Simulation summary

Compound & Symmetry & Functional & Remark & Result & expt. \\
\hline
cubic HgTe & F-43m & TASK & - & calculated bandgap energy 0.00 eV & band gap 0.0 eV (zincblende, 298 K, zero-gap, direct) \\
Sb2S2Te & I4/mmm & WC & doubtful: it includes the strain energy of another functional's geometry & E_form -0.05 eV per atom & - \\